Simulation summary

[ωB97M(2) with measured sublimation enthalpies] reaction MoO2I2(g) → Mo(s) + I2(g) + O2(g) (remark: the same calculation in ωB97M-V missed its lab check): ΔH_298K for the reaction = 5.10 eV